Simulation summary

With r²SCAN, we obtain for the NbVO₅(101) surface (Pnma, no. 62) (outermost layer O, subsurface 2 O and V) a filled surface-state position with respect to the VB maximum of 1.85 eV and a directionally averaged tensile surface stress of 0.6 N/m.
With r²SCAN, we obtain for the tetragonal spinel LiZnNbO₄(001) surface (P4₃22, no. 95) (outermost layer a half layer of Zn, subsurface O) a filled surface-state position with respect to the VB maximum of 0.36 eV and a directionally averaged tensile surface stress of 0.8 N/m.
Calculations on the ordered Cd₀.₅Zn₀.₅GeP₂(100) surface (I4̄, no. 82) (outermost layer 2 P, subsurface CdZnGe₂) with r²SCAN yield a filled surface-state position with respect to the VB maximum of 0.11 eV and a directionally averaged tensile surface stress of 1.2 N/m.
With r2SCAN+U, we obtain for the CrTiWO₆(110) surface (P4₂nm, no. 102) (outermost layer 3 O, subsurface Cr₂Ti₂W₂O₆) a filled surface-state position with respect to the VB maximum of 0.89 eV and a directionally averaged tensile surface stress of 1.1 N/m.
Calculations on the Gd₂Ti₄O₁₁(100) surface (C2/c, no. 15) (outermost layer O, subsurface Gd) with r²SCAN yield a filled surface-state position with respect to the VB maximum of 0.34 eV and a directionally averaged tensile surface stress of -0.5 N/m.
With r²SCAN, we obtain for the ordered Ga₀.₅Al₀.₅N(102) surface (I4̄2d, no. 122) (outermost layer GaAlN₂, subsurface GaAlN₂) a filled surface-state position with respect to the VB maximum of 0.36 eV, an empty surface state depth below E_C of 0.36 eV and a directionally averaged tensile surface stress of -0.8 N/m.
Calculations on the (110) surface of alpha-ZnP2O6 (C2/c) (ending in O over P) with r²SCAN yield a filled surface-state position with respect to the VB maximum of 1.04 eV and a directionally averaged tensile surface stress of 0.8 N/m.
Calculations on the SrFe₃O(PO₄)₃(100) surface (P2₁/m, no. 11) (outermost layer O, subsurface 2 O) with r2SCAN+U yield a filled surface-state position with respect to the VB maximum of 0.60 eV and a directionally averaged tensile surface stress of 0.1 N/m.
With r2SCAN+U, we obtain for the (11-20) surface of Ba3Cr2MoO9 (P63/mmc) (ending in 2 O over O) a filled surface-state position with respect to the VB maximum of 0.20 eV and a directionally averaged tensile surface stress of 0.2 N/m.
Calculations on the BaZn₃(BO₃)₂F₂(011̄2) surface (P3̄, no. 147) (outermost layer ZnO₂F, subsurface O) with r²SCAN yield a filled surface-state position with respect to the VB maximum of 1.00 eV and a directionally averaged tensile surface stress of 0.2 N/m.
With r2SCAN+U, we obtain for the MgVF₆(101) surface (P1̄, no. 2) (outermost layer F, subsurface 2 F) a filled surface-state position with respect to the VB maximum of 0.27 eV and a directionally averaged tensile surface stress of 0.1 N/m.
Calculations on the CaMoO₄(110) surface (C2/m, no. 12) (outermost layer O, subsurface O and Ca) with r²SCAN yield a filled surface-state position with respect to the VB maximum of 0.15 eV and a directionally averaged tensile surface stress of 0.6 N/m.
Calculations on the (110) face of sinhalite (MgAlBO₄) (outermost layer BO, subsurface 2 O and O) with r²SCAN yield a filled surface-state position with respect to the VB maximum of 1.26 eV, an empty surface state depth below E_C of 1.69 eV and a directionally averaged tensile surface stress of -0.4 N/m.
Calculations on the ordered Hg₀.₅Cd₀.₅O(011̄2) surface (R3̄m, no. 166) (outermost layer O, subsurface HgCd) with r²SCAN yield a filled surface-state position with respect to the VB maximum of 0.29 eV and a directionally averaged tensile surface stress of 0.3 N/m.
Calculations on the Sr₂SnS₅(041) surface (P2₁2₁2, no. 18) (outermost layer 2 S (out of SnS₅), subsurface Sr₄S₃, 2 S, SnS₃ (out of SnS₅) and Sn) with r²SCAN yield a filled surface-state position with respect to the VB maximum of 0.96 eV and a directionally averaged tensile surface stress of 0.5 N/m.
With r²SCAN, we obtain for the zircon GdVO₄(100) surface (outermost layer O, subsurface GdVO₂) a filled surface-state position with respect to the VB maximum of 0.39 eV and a directionally averaged tensile surface stress of 1.2 N/m.
With r²SCAN, we obtain for the (110) surface of spinel ZnGa2O4 (Fd-3m) (ending in half a plane of O over half a plane of Ga, half a plane of O and ZnGaO2) a filled surface-state position with respect to the VB maximum of 0.99 eV and a directionally averaged tensile surface stress of -0.6 N/m.
Calculations on the SrGe₄O₉(101̄0) surface (P321, no. 150) (outermost layer GeO (out of GeO₂), subsurface O (out of GeO₂) and O) with r²SCAN yield a filled surface-state position with respect to the VB maximum of 1.14 eV and a directionally averaged tensile surface stress of 1.3 N/m.
Calculations on the SrAl₄O₇(100) surface (Pmn2₁, no. 31) (outermost layer a half layer of SrO, subsurface Al) with r²SCAN yield a filled surface-state position with respect to the VB maximum of 1.50 eV, an empty surface state depth below E_C of 0.29 eV and a directionally averaged tensile surface stress of -1.0 N/m.
Calculations on the Ag₂MgF₈(010) surface (P2₁/c, no. 14) (outermost layer F, subsurface a half layer of F, AgF, a half layer of F and Mg) with r²SCAN yield a filled surface-state position with respect to the VB maximum of 0.38 eV and a directionally averaged tensile surface stress of -0.2 N/m.
Calculations on the gamma-Ca₂SiO₄(100) surface (Pnma, no. 62) (outermost layer Ca, subsurface 2 O) with r²SCAN yield a filled surface-state position with respect to the VB maximum of 0.25 eV, an empty surface state depth below E_C of 0.91 eV and a directionally averaged tensile surface stress of -1.2 N/m.
With r²SCAN, we obtain for the Ir₃Si₅(011) surface (P2₁/c, no. 14) (outermost layer Si, subsurface a half layer of Si, a half layer of Ir₄Si₂, Ir, a half layer of Si, Si, Si and IrSi) a filled surface-state position with respect to the VB maximum of 0.17 eV, an empty surface state depth below E_C of 0.79 eV and a directionally averaged tensile surface stress of 0.5 N/m.
With r²SCAN, we obtain for the Mg₂TaN₃(010) surface (Cmc2₁, no. 36) (outermost layer Mg₂TaN₃, subsurface Mg₂TaN₃) a filled surface-state position with respect to the VB maximum of 0.32 eV, an empty surface state depth below E_C of 1.86 eV and a directionally averaged tensile surface stress of -0.1 N/m.
Calculations on the C₆H₁₂CaMnO₁₂(111̄) surface (C2/c, no. 15) (outermost layer H (out of CaCH₂O), subsurface O, HO (out of H₂O), H (out of H₂O), CaCHO (out of CaCH₂O) and HO) with r2SCAN+U+rVV10 yield a filled surface-state position with respect to the VB maximum of 0.49 eV and a directionally averaged tensile surface stress of 0.2 N/m.
Calculations on the AcCl₃(112̄0) surface (P6₃/m, no. 176) (outermost layer Cl, subsurface Cl) with r2SCAN+rVV10 yield a filled surface-state position with respect to the VB maximum of 0.25 eV and a directionally averaged tensile surface stress of 0.7 N/m.
With r²SCAN, we obtain for the BaCu₂O₂(101) surface (I4₁/amd, no. 141) (outermost layer a half layer of Cu, subsurface BaO) a filled surface-state position with respect to the VB maximum of 0.12 eV and a directionally averaged tensile surface stress of 0.9 N/m.
Calculations on the CaMg₂F₆(010) surface (C2/m, no. 12) (outermost layer CaMg₂F₆, subsurface CaMg₂F₆) with r²SCAN yield a filled surface-state position with respect to the VB maximum of 0.74 eV, an empty surface state depth below E_C of 0.24 eV and a directionally averaged tensile surface stress of 0.8 N/m.
With r²SCAN, we obtain for the Cd₂Si(P₂O₇)₂(100) surface (C2/c, no. 15) (outermost layer Cd, subsurface O) a filled surface-state position with respect to the VB maximum of 0.30 eV and a directionally averaged tensile surface stress of -2.1 N/m.
Calculations on the α-Y₂Si₂O₇(011̄) surface (P1̄, no. 2) (outermost layer 3 O, subsurface O) with r²SCAN yield a filled surface-state position with respect to the VB maximum of 0.27 eV, an empty surface state depth below E_C of 0.12 eV and a directionally averaged tensile surface stress of 2.8 N/m.
Calculations on the K₆Na₃AlSb₄(101̄0) surface (P6₃/mmc, no. 194) (outermost layer 2 Sb, subsurface 2 K) with r2SCAN+rVV10 yield a filled surface-state position with respect to the VB maximum of 0.62 eV, an empty surface state depth below E_C of 0.50 eV and a directionally averaged tensile surface stress of -0.1 N/m.
Calculations on the MgGeF₆(101̄1) surface (R3̄, no. 148) (outermost layer a half layer of Mg, subsurface F) with r²SCAN yield a filled surface-state position with respect to the VB maximum of 1.11 eV and a directionally averaged tensile surface stress of -0.7 N/m.
Calculations on the Ba₃TaAs₃O(010) surface (Pnma, no. 62) (outermost layer Ba, subsurface As) with r2SCAN+rVV10 yield a filled surface-state position with respect to the VB maximum of 0.13 eV and a directionally averaged tensile surface stress of 0.6 N/m.